Computed values

With rev-vdW-DF2, we obtain for SO3 (sulfur(VI) oxide) [Ama2] an electron effective mass of 0.73 electron masses.
With HSE06+D3, we obtain for C14H12N2S4 [P-1] (under an applied pressure of 2 GPa) a volume of 10.2 Å³ per atom.
With GGA-PBEsol, we obtain for L21 PrAg2In (remark: not the ground state) a magnetic moment of 0.54 μB per atom.
Calculations on Pb2SnZnS4 [Pm] with PET-OMAD-S (machine-learned potential) (remark: without LO-TO splitting) yield a highest zone-center phonon of 306 cm⁻¹.
Calculations on In4Bi [C2/m] with TM yield a density of states within about 0.2 eV of the Fermi level of 0.492 states/eV per atom.
Calculations on Mn2Co3Al [Cmmm] (+0.5% [001] uniaxial strain) with GGA-PBEsol yield a volume of 11.1 Å³ per atom.
With HSE, we obtain for InBi (indium monobismuthide) [P4/nmm] (+2.4% (110) biaxial strain) (remark: doubtful: the k-mesh, or the interpolation on it, may be too coarse) a density of states within about 0.2 eV of the Fermi level of 0.127 states/eV per atom.
Calculations on RuAl2 [I4/mmm] (+2% [110] uniaxial strain) with GGA-PBEsol yield a reflectance at 589 nm of 44.58 %, a refractive index at 589 nm of 4.840, an extinction coefficient at 589 nm of 0.908, a refractive index at 193 nm of 2.107 and an extinction coefficient at 193 nm of 2.952.
When CsCl (Fm-3m) is measured, the density is 3.23 g/cm³ (halite type, high-temperature phase) and a = 7.11 Å (β (B1, rock-salt), high-temperature phase, above 730 K). Calculations on rock-salt caesium chloride [Fm-3m] with GGA-PBEsol yield a density of 3.405 g/cm³, a mean distance to the nearest neighbour of 3.450 Å, a lattice constant a of 6.899 Å and a mean distance from the Cs site to its 6 nearest neighbours of 3.450 Å.
With SG4, we obtain for Ag5Ga2 [P-1] a computed band gap of 0.00 eV.
Calculations on La4O3 [I4/mmm] (+0.5% (001) biaxial strain) with optB88-vdW yield a density of states within about 0.2 eV of the Fermi level of 0.738 states/eV per atom.
With r²SCAN, we obtain for RbTlSc2S4 [P-6m2] a volume of 23.8 Å³ per atom.
With GAM, we obtain for LaBiCu2O4 [P-3m1] a volume of 18.6 Å³ per atom.
Calculations on In3AlN3Sb [P3m1] with HSEsol yield a computed band gap of 0.00 eV.
Calculations on ZrTiSi4 [P-1] (shear strain of +3% between the [100] and [010] directions) with N12-SX yield a density of states within about 0.4 eV of the Fermi level of 0.222 states/eV per atom.
Calculations on ScHf3C2Te2 [P3m1] with r²SCAN yield a volume of 17.7 Å³ per atom.